Calculated properties

B-Ta2O5, point defect La_Ta by DFT-r2SCAN (remark: this charge state isn't settled) => nearest-neighbour La–O distance, charge state +4 2.24 angstrom, distance of the La atom from the lattice site, charge +4 0.58 angstrom